Calculated properties

We ran DFT (PBEsol) on Al1 Cu2 In1 Se4 in I4̄, No. 82 and found that its highest zone-center phonon frequency of the computed cell is 337.6 cm-1.

We ran r2SCAN+D4 on Cd1 N2 Si1 in I4̄2d, No. 122 (+2.4% biaxial strain parallel to (001)) and found that its frequency of the lowest Γ-point optical mode (negative values denote imaginary frequencies) is 121.8 cm-1, its one-third of the trace of the high-frequency dielectric tensor is 5.426, its mean long-wavelength refractive index is 2.329 and its Δn (ne − no) is -0.067.

When InAl2NP2 in I-4m2 (-3% uniaxial strain along [001]) is calculated with TASK, the computed minimum direct band gap is 1.390 eV.

When Cd1 Se4 Sn1 Zn1 in I4̄, No. 82 is calculated with MACE-MPA-0 (machine-learned potential), the frequency of the lowest Γ-point optical mode (negative values denote imaginary frequencies) is 55.20 cm-1.

We ran BEEF-vdW on Bi1 Gd2 O2 in I4/mmm, No. 139 (ε_[001] = -0.5%, uniaxial) and found that its total magnetic moment per atom is 2.79 Bohr magnetons per atom.

We ran DFT (PBEsol) on ordered Mg₀.₂Zn₀.₈Se in R3m, No. 160 (remark: without LO-TO splitting) and found that its highest optical phonon frequency at Γ is 321 cm-1.

When Cu5 W1 in C2/m, No. 12 is calculated with HSE12s, the mean atomic volume is 12.7 Å^3/atom.

When Hg1 Pb1 S2 in Pmc2₁, No. 26 is calculated with DFT (PBEsol), the ΔHf is -0.27 eV/atom.

We ran DFT-LDA on Cs2 H4 K1 Rb1 in P4/mmm, No. 123 and found that its ΔHf is -0.27 eV/atom.

When F5 Pd1 Rb2 in P4/mmm, No. 123 (+1.2% biaxial strain parallel to (100)) is calculated with r2SCAN meta-GGA, the mean atomic volume is 19.6 Å^3/atom.

When Ba1 O1 in P6₃/mmc, No. 194 is calculated with rigid-ion Morse (force field), the mean atomic volume is 25.9 Å^3/atom.

When Ag2 Cs1 Fr1 Te2 in P3̄m1, No. 164 is calculated with HSE06 hybrid DFT, the frequency of the lowest Γ-point optical mode (negative values denote imaginary frequencies) is 32.47 cm-1.